Simulation summary

Within HSE06 on r2SCAN geometries, an In atom (bonded to 4 O; to 5 O without the defect; 3.86 Å from the defect) at interstitial H (charge -1; as H on metal; nearest metals Ga at 1.6 Å, Zn at 1.7 Å, Ga at 3.1 Å, Ga at 3.1 Å and Ga at 3.1 Å) in amorphous InGaZnO4 of low density (5.53 g/cm³) (remark: such values missed their lab check, which had only other elements; a learned potential made the glass; usually not the lowest form at this charge) is found to have an indium-115 quadrupolar coupling C_Q of 282 MHz.